Simulation summary

hydroxylated (-111) face of monoclinic-phase ZrO2 bearing 4.5 bridging OH groups per square nanometer, C atom (bonded to 3 H and N; one of 6 alike) of intact adsorbed HfCp(NMe2)3, surface concentration Γ = 0.75 nm⁻² by HSE06 ΔSCF on r²SCAN+rVV10 geometries (remark: not checked against measurements; partly dissociated, with a bond stretched by over 18%; at best metastable, as a reacted form is lower; a bond of the surface opens) -> ΔEB(C 1s) relative to C bound to one N and 3 H in gaseous (C5H5)Hf[N(CH3)2]3 -1.11 eV
amorphous Ta2O5 with 4.7 OH per nm², C atom (in C8H19N2Ta; bonded to 2 H, N and C; C-N 1.46 Å, C-C 1.52 Å) of the adsorbed product of the step O-H* + O-Ta(NtBu)(NEt2)2* → (O)2Ta(NtBu)(NEt2)* + HNEt2 (earlier: Ta(NtBu)(NEt2)3 binds at O-H and loses NEt2 as HNEt2), coverage 0.79 per nm² by HSE06 ΔSCF on r²SCAN+rVV10 geometries (remark: not checked against measurements; one small patch, and a learned potential made the glass; the surface is metastable, as it has a lower form; the product may have lower forms) -> core-level C 1s binding-energy shift (relative to C bonded to 2 H, N and C in gaseous Ta(NtBu)(NEt2)3, a mean over 6 such atoms) -0.81 eV
bare alpha-Al2O3 (0001), C atom (bonded to 3 H and N; one of 4 alike) of intact adsorbed Zr(NEtMe)4, surface concentration Γ = 0.73 nm⁻² by HSE06 ΔSCF on r²SCAN+rVV10 geometries (remark: not checked against measurements) -> carbon 1s core-level binding-energy shift relative to gas-phase TEMAZ C bonded to 3 H and N, averaged over 4 atoms -0.28 eV
uncovered (111) face of platinum, C atom (in CH3; bonded to 3 H, and to Pt of the surface) of the adsorbed product of the step GaMe3 → GaMe2* + Me*, surface concentration Γ = 0.94 nm⁻² by r²SCAN ΔSCF on r²SCAN+rVV10 geometries (remark: not checked against measurements; the program warned about the relaxation's electronic state; the product may have lower forms) -> ΔBE(C 1s) vs. C bonded to 3 H and Ga in GaMe3(g) (adsorbate-free surface work function added) -0.85 eV, initial-state part of the C 1s shift (relative to C bonded to 3 H and Ga in gaseous GaMe3, after adding the adsorbate-free surface's work function) 1.98 eV, final-state (screening) part of the C 1s shift (relative to C bonded to 3 H and Ga in gaseous GaMe3, after adding the adsorbate-free surface's work function) -2.83 eV
uncovered (111) face of rhodium, C atom (in C5H7CuO2; bonded to O and 2 C; one of 2 alike) of the adsorbed product of the step Cu(acac)2 → Cu(acac)* + acac*, surface concentration Γ = 1.01 nm⁻² by r²SCAN ΔSCF on r²SCAN+rVV10 geometries (remark: not checked against measurements; the product may have lower forms) -> shift in C 1s core ionisation energy (binding energy plus adsorbate-free surface work function) relative to carbon attached to 4 H in CH4 gas 0.24 eV, carbon 1s chemical shift (initial-state part, relative to carbon bonded to 4 H in CH4 vapour, after adding the work function of the surface without adsorbates) 4.50 eV, final-state (FS) term of the C 1s CLS (ref. C bound to 4 H in CH4 gas, adsorbate-free surface WF added) -4.26 eV
a-SiO2 (4.1 OH/nm²), C atom (in C5H15N2Si; bonded to 3 H and N; one of 4 alike) of the adsorbed product of the step O-H* + SiMe2(NMe2)2 → O-SiMe(NMe2)2* + CH4, surface concentration Γ = 0.69 nm⁻² by PBEsol ΔSCF on r²SCAN+rVV10 geometries (remark: not checked against measurements; one small patch, and a learned potential made the glass; the surface is metastable, as it has a lower form; the product may have lower forms) -> ΔBE(C 1s) relative to C bonded to 3 H and 1 N in Me2Si(NMe2)2(g) -0.15 eV
hydroxylated hexagonal La2O3(0001) with a surface OH concentration of 10.0 × 10¹⁴ cm⁻², C atom (in C7H12NOZr; bonded to 3 H and N; one of 2 alike) of the adsorbed product of the step O-Zr(C5H5)(NMe2)2* + H2O → O-Zr(C5H5)(NMe2)(OH)* + HNMe2 (earlier: ZrCp(NMe2)3 binds at O-H and loses NMe2 as HNMe2), surface concentration Γ = 0.83 nm⁻² by PBEsol ΔSCF on r²SCAN+rVV10 geometries (remark: not checked against measurements; one of several forms of this termination; the surface is metastable, as it has a lower form; the product may have lower forms; a little less sure, as it converged slowly) -> C 1s core-level shift relative to C bonded to 3 H and N in gas-phase ZrCp(NMe2)3 -1.69 eV
clean GaN(10-10), C atom (in C6H16NSi; bonded to 3 H and C; C-C 1.53 Å) of reacted SiH3(NiPr2) (split into C6H16NSi (on Ga and N) and H (on Ga)), surface concentration Γ = 1.01 nm⁻² by HSE06 ΔSCF on r²SCAN+rVV10 geometries (remark: not checked against measurements; other products may be lower) -> BE(C 1s) − BE(C 1s, C bonded to 3 H and C in SiH3(NiPr2) gas) -0.57 eV
(010) β-Ga2O3 hydroxylated to 5.8 bridging and 5.8 terminal OH/nm², C atom (in C11H25HfN3; bonded to 3 H and N; C-N 1.45 Å; one of 5 alike) of reacted HfCp(NMe2)3 (turned into C11H25HfN3 (with H2 from the slab, on O)), surface concentration Γ = 0.73 nm⁻² by HSE06 ΔSCF on r²SCAN+rVV10 geometries (remark: not checked against measurements; other products may be lower) -> ΔEB(C 1s) relative to C bound to one N and 3 H in gaseous (C5H5)Hf[N(CH3)2]3 0.24 eV
bare wurtzite ZnO(10-10) surface, C atom (in C4H10N; bonded to 3 H and C; one of 2 alike) of the adsorbed product of the step SiH2(NEt2)2 → SiH2(NEt2)* + NEt2*, surface concentration Γ = 0.75 nm⁻² by PBEsol ΔSCF on r²SCAN+rVV10 geometries (remark: not checked against measurements; the product may have lower forms) -> C 1s core-level shift (CLS) relative to C bonded to 3 H and C in gas-phase SiH2(NEt2)2 -0.44 eV
hydroxylated (001) surface of anatase TiO2 with 4.7 terminal OH groups per nm², C atom (in C4H11O3Ti; bonded to 3 H and C; one of 2 alike) of the adsorbed product of the step O-Ti(OEt)3* + H2O → O-Ti(OH)(OEt)2* + EtOH (earlier: Ti(OEt)4 monomer binds at O-H and loses OEt as EtOH), surface concentration Γ = 0.78 nm⁻² by HSE06 ΔSCF on r²SCAN+rVV10 geometries (remark: not checked against measurements; the real surface's full reconstruction is left out; the product may have lower forms) -> core-level C 1s binding-energy shift (relative to C bonded to 3 H and C in gaseous Ti(OEt)4) -0.46 eV
AlN(10-10) with one NH2 on each surface Al atom and one H on each surface N atom, C atom (bonded to 3 H and In; one of 3 alike) of intact adsorbed InMe3, surface concentration Γ = 1.08 nm⁻² by r²SCAN ΔSCF on r²SCAN+rVV10 geometries (remark: not checked against measurements) -> ΔBE(C 1s) vs. C bonded to 3 H and In in InMe3(g) -1.86 eV, initial-state term of the C 1s BE shift, ref. C bonded to 3 H and In in gaseous InMe3 -0.75 eV, final-state (screening) part of the C 1s shift relative to C bonded to 3 H and In in gaseous InMe3 -1.11 eV
hydroxylated bixbyite In2O3(111), with 3.4 bridging OH per nm², C atom (in C12H33HfN4; bonded to 3 H and N; C-N 1.46 Å; one of 3 alike) of reacted Hf(NEtMe)4 (turned into C12H33HfN4 (with H from the slab, on O)), coverage 0.56 per nm² by r²SCAN ΔSCF on r²SCAN+rVV10 geometries (remark: not checked against measurements; other products may be lower) -> C 1s core-level shift (CLS) vs. C bonded to 3 H and N in gas-phase TEMAH, averaged over 4 such atoms -0.82 eV, initial-state effect on the C 1s CLBE shift, referenced to C bonded to 3 H and N in Hf(NEtMe)4 vapor, mean over 4 such atoms 0.13 eV, final-state part of the C 1s binding-energy shift vs. the mean of 4 C atoms bonded to 3 H and N in gas-phase Hf(NEtMe)4 -0.95 eV
clean TiN(100), C atom (in C2H6ClSi; bonded to 3 H and Si; one of 2 alike) of reacted SiMe2Cl2 (split into C2H6ClSi (on Ti) and Cl (on Ti)), surface concentration Γ = 0.86 nm⁻² by PBEsol ΔSCF on r²SCAN+rVV10 geometries (remark: not checked against measurements; other products may be lower; the hole is probably overscreened in this small cell) -> core-level C 1s binding-energy shift (relative to C bonded to 3 H and Si in gaseous SiMe2Cl2, after adding the adsorbate-free surface's work function) -3.39 eV
uncovered, distorted (100) face of TaN in its cubic phase, C atom (bonded to H and 2 C, and to Ta of the surface; C-C 1.52 Å, C-surface Ta 2.27 Å) of intact adsorbed Ru(EtCp)2, surface concentration Γ = 0.65 nm⁻² by r²SCAN ΔSCF on r²SCAN+rVV10 geometries (remark: not checked against measurements; the thin slab distorts; the surface is metastable, as it has a lower form; a lower magnetic state wasn't used; partly dissociated, with a bond stretched by over 18%; the slab is probably too thin, so it may be 0.4 eV off; a bond of the surface opens) -> carbon 1s core-electron binding energy plus the adsorbate-free surface's work function, relative to C bonded to H, 2 C and Ru in gas-phase bis(ethylcyclopentadienyl)ruthenium(II) (1.43, 1.43 and 2.18 Å from its heavy neighbours) -2.89 eV, initial-state part of the C 1s shift (relative to C bonded to H, 2 C and Ru in gaseous Ru(EtCp)2, 1.43, 1.43 and 2.18 Å from its heavy neighbours, after adding the adsorbate-free surface's work function) -0.78 eV, final-state (screening) part of the C 1s shift (relative to C bonded to H, 2 C and Ru in gaseous Ru(EtCp)2, 1.43, 1.43 and 2.18 Å from its heavy neighbours, after adding the adsorbate-free surface's work function) -2.11 eV
Ru(0001), with a full layer of H in fcc hollows, C atom (in a molecule with no bond to the surface; bonded to 2 H, C and Al; one of 3 alike) of intact adsorbed AlEt3, coverage 0.99 per nm² by PBEsol ΔSCF on r²SCAN+rVV10 geometries (remark: not checked against measurements) -> core-level C 1s binding-energy shift (relative to C bonded to 2 H, C and Al in gaseous AlEt3, after adding the adsorbate-free surface's work function) -1.56 eV
4H-SiC (P63mc), Cu on Si's site, 4H polytype, charge -3, on the Si site with 4 C at 1.89 to 1.90 Å, atom: C with 3 Si at 1.80 Å and 1 Cu at 2.04 Å, 2.0 Å from the defect by PBEsol ΔSCF on r²SCAN geometries (remark: such values missed their lab check) -> C 1s core-level shift relative to the same site in the perfect crystal -2.27 eV, C 1s core-level shift with respect to the site-averaged pristine bulk value -2.24 eV
OH/H-terminated Si0.5Ge0.5(100) (OH on Si and H on Ge of each dimer, alternating sides along the row), C atom (in C8H25N4Zr; bonded to 3 H and N; one of 8 alike) of reacted Zr(NMe2)4 (turned into C8H25N4Zr (with H from the slab, on O)), surface concentration Γ = 0.82 nm⁻² by r²SCAN ΔSCF on r²SCAN+rVV10 geometries (remark: not checked against measurements; one random arrangement of the alloy; other products may be lower) -> C 1s BE shift relative to the average over 8 C atoms with 3 H and one N neighbor in free Zr(NMe2)4 molecules -0.56 eV, initial-state part of the C 1s shift (relative to C bonded to 3 H and N in gaseous Zr(NMe2)4, a mean over 8 such atoms) 0.46 eV, screening part of the C 1s XPS binding-energy shift relative to C bonded to 3 H and one N in gas-phase TDMAZ, averaged over 8 such atoms -1.02 eV
hydroxylated monoclinic HfO2(-111), with 2.3 terminal OH and 2.3 bridging OH per nm², C atom (bonded to 3 H and Zn, and to Hf of the surface) of intact adsorbed ZnMe2, coverage 0.76 per nm² by r²SCAN ΔSCF on r²SCAN+rVV10 geometries (remark: not checked against measurements) -> core-level C 1s binding-energy shift (relative to C bonded to 3 H and Zn in gaseous ZnMe2) -0.85 eV, initial-state part of the C 1s shift (relative to C bonded to 3 H and Zn in gaseous ZnMe2) 0.60 eV, final-state (screening) part of the C 1s shift (relative to C bonded to 3 H and Zn in gaseous ZnMe2) -1.45 eV
hydroxylated cubic bixbyite Y2O3(111) (3.1 bridging OH/nm²), C atom (in C2H3O2; bonded to 2 O and C) of reacted acetic acid (split into C2H3O2 (on Y) and H (on O)), surface concentration Γ = 0.52 nm⁻² by r²SCAN ΔSCF on r²SCAN+rVV10 geometries (remark: not checked against measurements; other products may be lower; less sure, as electrons probably drifted into a level that the hole pulls down) -> BE(C 1s) − BE(C 1s, C bonded to 2 O and C in AcOH gas) -2.54 eV, core-hole screening contribution to the C 1s binding energy shift with respect to C bound to 2 O and another C in gaseous AcOH -1.93 eV
uncovered (0001) face of cobalt, C atom (bonded to 3 H and C) of intact adsorbed BuOH, surface concentration Γ = 1.19 nm⁻² by PBEsol ΔSCF on r²SCAN+rVV10 geometries (remark: not checked against measurements; the hole is probably overscreened in this small cell) -> core-level C 1s binding-energy shift (relative to C bonded to 3 H and C in gaseous BuOH, after adding the adsorbate-free surface's work function) -0.69 eV
bare r-SnO2(110) (rutile phase), C atom (in C2H3O2; bonded to 3 H and C) of reacted acetic acid (split into C2H3O2 (on Sn) and H (on O)), surface concentration Γ = 0.78 nm⁻² by HSE06 ΔSCF on r²SCAN+rVV10 geometries (remark: not checked against measurements; other products may be lower) -> BE(C 1s) − BE(C 1s, C bonded to 3 H and C in AcOH gas) -0.04 eV
Mo(110) surface with a 1/2 ML (2×1) oxygen overlayer in threefold sites, C atom (in C3H7O; bonded to 3 H and C; one of 2 alike) of reacted Ti(OiPr)4 (split into C9H21O3Ti (on Mo and O) and C3H7O (on Mo)), surface concentration Γ = 0.55 nm⁻² by PBEsol ΔSCF on r²SCAN+rVV10 geometries (remark: not checked against measurements; other products may be lower) -> core-level C 1s binding-energy shift (relative to C bonded to 3 H and C in gaseous Ti(OiPr)4, after adding the adsorbate-free surface's work function) -0.28 eV
SiO2 (nitrided) on SiC (4H polytype, polar planes), C atom (bonded to 2 H at 1.08 to 1.10 Å and 2 Si at 1.96 to 1.99 Å; bonded to the added H; 0.7 Å into the amorphous SiO2 from the interface at the Si face (0001) of 4H-SiC) at interstitial H (charge +1; 1.1 Å into the amorphous SiO2 from the interface at the Si face (0001) of 4H-SiC) in a stack by r²SCAN ΔSCF on HSE06 geometries (remark: atoms' shifts narrowly missed their lab check; one small model of the interface; includes this model's interface dipole) -> C 1s BE shift (reference: mean peak position inside defect-free 4H-SiC) 0.98 eV